DFT (PBEsol) predicts that a (001) film of CeTe (about 12 Å thick, with P for the outermost Te) has a ⟨dNN⟩ of 2.930 angstrom, a separation of the outermost nuclei along the surface normal of 9.077 angstrom and a substituent–host NN distance in the slab of 2.813 angstrom. DFT (PBEsol) gives a (001)-oriented bcc iron surface in Im-3m (slab thickness = 9.8 Å) a ⟨dNN⟩ of 2.402 angstrom, a vertical distance between the film's topmost and bottommost nuclei of 8.347 angstrom and a min. internuclear distance of 2.397 angstrom. DFT (PBE) gives the (100) surface of α-cristobalite SiO2 in P43212 (10.2 Å film) a ⟨dNN⟩ of 1.596 angstrom, a vertical distance between the film's topmost and bottommost nuclei of 9.435 angstrom and a min. internuclear distance of 1.539 angstrom. DFT (PBE) predicts that a (100)-oriented NiZrP2 surface in P4/nmm (slab thickness = 5.4 Å) has a ⟨dNN⟩ of 2.385 angstrom, a vertical distance between the film's topmost and bottommost nuclei of 3.788 angstrom and a min. internuclear distance of 2.164 angstrom. DFT (PBE) gives a (11-20)-oriented TaSi2C2Sn surface in P3m1 (slab thickness = 9.3 Å) a ⟨dNN⟩ of 2.038 angstrom, a vertical distance between the film's topmost and bottommost nuclei of 8.634 angstrom and a min. internuclear distance of 1.777 angstrom. DFT (PBEsol) gives the (101) surface of Pt3Al in I4/mcm (8.9 Å film) a ⟨dNN⟩ of 2.660 angstrom, a vertical distance between the film's topmost and bottommost nuclei of 6.655 angstrom and a min. internuclear distance of 2.649 angstrom. DFT (r2SCAN) gives a (111)-oriented antifluorite potassium telluride surface (slab thickness = 19.0 Å) a ⟨dNN⟩ of 3.533 angstrom, a vertical distance between the film's topmost and bottommost nuclei of 16.44 angstrom and a min. internuclear distance of 3.516 angstrom. DFT (PBE) predicts that a (010)-oriented Sc3InN4 surface in C2/m (slab thickness = 6.5 Å) has a ⟨dNN⟩ of 2.094 angstrom, a vertical distance between the film's topmost and bottommost nuclei of 4.831 angstrom and a min. internuclear distance of 2.046 angstrom. DFT (PBE) predicts that a (010)-oriented TiVO4 surface in Cmmm (slab thickness = 13.2 Å) has a ⟨dNN⟩ of 1.874 angstrom, a vertical distance between the film's topmost and bottommost nuclei of 12.48 angstrom and a min. internuclear distance of 1.786 angstrom. DFT (PBEsol) predicts that a (11-20)-oriented CdHgSTe surface in R3m (slab thickness = 6.5 Å) has a ⟨dNN⟩ of 2.559 angstrom, a vertical distance between the film's topmost and bottommost nuclei of 5.010 angstrom and a min. internuclear distance of 2.455 angstrom. DFT (PBEsol) predicts that a (0001)-oriented β-tin nitride surface in P63/m (slab thickness = 5.2 Å) has a ⟨dNN⟩ of 2.011 angstrom, a vertical distance between the film's topmost and bottommost nuclei of 4.791 angstrom and a min. internuclear distance of 1.940 angstrom. DFT (PBEsol) gives the (100) surface of WTiO4 in Imm2 (6.0 Å film) a ⟨dNN⟩ of 1.827 angstrom, a vertical distance between the film's topmost and bottommost nuclei of 5.271 angstrom and a min. internuclear distance of 1.763 angstrom.